Calculated properties

Zn2HfSiO6 (#146) was studied in vdW-DF, where its cell volume per atom equals 10.8 A^3/atom.
A two-dimensional structure of Ga3TeS2 (+1.5% uniaxial strain in its plane, at right angles to a shortest lattice vector) was studied in GGA-PBE, where its unit-cell edge length a equals 3.806 Å, its cell length b equals 19.96 Å, its ⟨d_NN⟩ equals 2.435 Å, its thickness between the outermost atoms equals 5.337 Å, its smallest first-neighbour distance of sulfur equals 2.380 Å and its maximum first-shell S–neighbour separation r_max equals 2.412 Å.
BaSrZr2O6 (#121) was studied in GGA-PBEsol (remark: doubtful), where its harmonic mean of the directional hole effective masses equals 2.770 m_e.
Within revPBE, CoNiSi4 (#123) (-2.4% biaxial strain in the (001) plane) is found to have an electronic DOS in a window of about ±0.2 eV centered on the Fermi energy of 0.187 states/eV per atom, an energy relative to the unstrained structure of 10.03 meV/atom and an average in-plane stress (tensile positive) of -5.213 GPa.
bcc Fe (Im-3m) was studied in r²SCAN, where its magnetic moment per atom equals 2.64 μB/atom. Measurements on Fe (Im-3m) find a saturation moment per atom of 2.2 μB (bcc).
anatase TiO2 (#141) (+1.6% biaxial strain in the (100) plane) was studied in r²SCAN, where its lattice parameter c equals 9.743 Å, its density equals 3.786 g/cm³, its ⟨d_NN⟩ equals 1.938 Å, its smallest first-neighbour distance of oxygen equals 1.924 Å, its maximum first-shell O–neighbour separation r_max equals 2.034 Å and its ε_zz (z normal to the (100) plane) equals -1.283 %. Experiment gives unstrained TiO2 (anatase, I41/amd) a = 3.785, c = 9.513 Å (powder, diffraction database) and a density of 3.89 g/cm³.
Pt2ZnAg (#123) was studied in rSCAN (remark: doubtful: it includes the strain energy of another functional's geometry), where its ΔE_f equals -0.26 eV per atom.
thiospinel CoNi2S4 (-1.2% biaxial strain in the (001) plane) was studied in r²SCAN, where its electronic DOS in a window of about ±0.4 eV centered on the Fermi energy equals 0.468 states/eV per atom, its energy relative to the unstrained structure equals 3.526 meV/atom and its average in-plane stress (tensile positive) equals -3.300 GPa.